First-principles data

| compound | space group | case | theory | defect formation enthalpy ΔH_f [eV] |
|---|---|---|---|---|
| Sn₂GeSi₉ | No. 25 | neutral vacant Si site (site 5 of 9), supercell size: 48 atoms, reference: pure elements | GGA-PBEsol | 2.77 |